Compound & Space group & Case & Functional & Result \\
\hline
AlN & P63mc & ordered alloy with Be on 1 of 8 Al sites, wurtzite structure, neutral Al7BeN8 cell of symmetry P3m1, in shear on (10-10) along [-12-10], other stresses relaxed & DFT-r2SCAN & strain perpendicular to the slip plane at a shear strain of 21% 1.5 %; strain perpendicular to the slip plane at a shear strain of 23.2% 1.9 %; strain perpendicular to the slip plane at a shear strain of 24.5% 2.2 %; strain perpendicular to the slip plane at a shear strain of 26.2% 2.6 %; strain perpendicular to the slip plane at a shear strain of 28% 2.8 % \\
Si & Fd$\bar{3}$m & ordered Ge-for-Si substitution (1 per 16 Si sites), Si$_{15}$Ge (F$\bar{4}$3m), uncharged cell, pure shear stress on (111) along [11$\bar{2}$], other stresses zero & DFT-r2SCAN & strain perpendicular to the slip plane at a shear strain of 35% -1.0 %; strain perpendicular to the slip plane at a shear strain of 38.5% -1.5 %; strain perpendicular to the slip plane at a shear strain of 42% -1.9 %; strain perpendicular to the slip plane at a shear strain of 45.5% -2.6 % \\
Mo & Im$\bar{3}$m & sheared along [1$\bar{1}$1] on (110), cell otherwise free to relax & DFT-r2SCAN & strain perpendicular to the slip plane at a shear strain of 18.8% 2.9 %; strain perpendicular to the slip plane at a shear strain of 21% 3.5 %; strain perpendicular to the slip plane at a shear strain of 24.5% 4.3 % \\